First-principles data

Crystal, System, Functional, Remark, Activation barrier [eV], Reverse barrier [eV]
otherwise clean InN(11-20) surface, "reaction NH2* → NH* + H* (decomposition of an adsorbed fragment; the group's H moves to a surface N atom that is three or more bonds from its site, and its N atom bonds to a surface In atom that is two bonds from its site) at two bonded surface atoms (In-NH2 and N-H), 1.40 nm² simulation cell", HSE06-D3(BJ)//r2SCAN+rVV10, r2SCAN+rVV10 missed its lab check on barriers, 1.11, 0.24